Calculations on Si: the Si(001) surface with 1 C, 1 O and 2 H added, and 1 Si removed, structure 103e7a with PBEsol yield an energy relative to the initial configuration of 0.00 eV.